| formula | functional | shortest distance across [Å] | interface dipole [eV] |
|---|---|---|---|
| Pm-3m YZn(110) on R3m InSe(0001) | r2SCAN+rVV10 | 2.47 | -1.65 |